Task: estimate the DFT-r2SCAN result for PdCuTeO6 (C2/c, no. 15) (T/K = 300).
Answer: median mean free path of heat carriers 43 nm, v_median of heat-carrying phonons 3.2 km/s and median τ of heat-carrying phonons 13 ps

Task: estimate the DFT-r2SCAN result for Sr3Zn2P4 (C2/m) (at 300 K).
Answer: phonon thermal conductivity 3.3 W/mK, isotopically pure lattice thermal conductivity 3.3 W/mK, lattice thermal conductivity at a grain size of 100 nm 2.4 W/mK, thermal diffusivity of the lattice 2.0 mm²/s, CV 1.69 MJ/(m³ K) and heat-capacity-weighted mean anharmonic linewidth relative to frequency (%) 2.0

Task: estimate the r2SCAN+U result for NiFe2(PO4)2 (P21/c) (at 300 K).
Answer: median mean free path of heat carriers 36 nm, v_median of heat-carrying phonons 3.1 km/s and median τ of heat-carrying phonons 9.7 ps

Task: estimate the DFT-r2SCAN result for PdAg2P2O7 (C2/c, no. 15).
Answer: max. phonon frequency 1185 cm⁻¹, frequency of the highest longitudinal optical (LO) mode at the Γ point 1183 cm⁻¹, centroid of the phonon DOS 431 cm⁻¹, equivalent Debye temperature for the first phonon frequency moment 826 K, widest gap in the phonon density of states 147 cm⁻¹ and zero-point energy correction 80.1 meV per atom

Task: estimate the DFT-r2SCAN result for NiZr2Si (P2_1/m, no. 11).
Answer: plasma frequency 3.3 eV, Fermi velocity vF (rms) 0.31 ×10⁶ m/s, Fermi-level density of states g(EF) summed over spin 0.75 per eV per atom, electron–phonon coupling constant λ 0.53, electron-phonon coupling parameter for transport 0.56 and phonon energy ħω where cumulative λtr(ω) reaches λtr/2 18 meV

Task: estimate the DFT-r2SCAN result for HfSc2MnS6 (R3, no. 146) (T/K = 300).
Answer: median mean free path of heat carriers 37 nm, v_median of heat-carrying phonons 2.6 km/s and median τ of heat-carrying phonons 12 ps

Q: What does r2SCAN with spin–orbit coupling give for holes in CaCd2As2 (P-3m1) (remark: The undoped crystal's own electrons and holes change the coefficient by 10 μV/K or more up to 10¹⁸ per cm³ at 900 K, and the second set's often at heavier doping and lower temperature too. Those values hang on the gap, and on giving electrons and holes the same relaxation time. r2SCAN usually makes a gap too narrow. HSE06 gives these bands a gap of 0.87 eV)?
A: The S (900 K, doping 1e+18 cm⁻³) is 360 uV/K, the S (900 K, doping 1e+19 cm⁻³) is 420 uV/K, the S (900 K, doping 1e+20 cm⁻³) is 239 uV/K and the S (900 K, doping 1e+21 cm⁻³) is 97 uV/K.

Task: estimate the DFT-r2SCAN result for Lu4Ca3O9 (R3, no. 146).
Answer: energy above the hull (EAH) 96 meV per atom, cohesive energy Ec 6.59 eV atom⁻¹ and density 6.96 g/cm³

Q: What does DFT-r2SCAN give for Bi2CuSe4O12 (P2_1/c, no. 14)?
A: The net magnetization is 0.00 Bohr magnetons per atom.

Q: What does DFT-r2SCAN give for Mg3BN3 (P63/mmc)?
A: The strongest infrared line wavenumber is 1784 cm⁻¹, the band strength A of the most intense IR absorption is 1665 km/mol, the IR intensity summed over all modes is 5203 km/mol and the wavenumber of the highest-lying longitudinal polar phonon is 1848 cm⁻¹.

Q: What does DFT-r2SCAN give for SrLa2F8 (Cm)?
A: The clamped-ion dielectric permittivity ε(∞) is 2.45, the ionic dielectric constant ε_ion is 7.67, the refr. index is 1.56, the birefringence Δn is 0.054, the reflectivity below the band gap is 0.048 and the electronic polarizability is 13.2 Å³ per formula unit.

Task: estimate the DFT-r2SCAN result for SrGaTaO5 (C2/c) (at 300 K).
Answer: phonon thermal conductivity 4.0 W/mK, isotopically pure lattice thermal conductivity 4.0 W/mK, lattice thermal conductivity at a grain size of 100 nm 3.0 W/mK, thermal diffusivity of the lattice 1.7 mm²/s, CV 2.34 MJ/(m³ K) and heat-capacity-weighted mean anharmonic linewidth relative to frequency (%) 2.6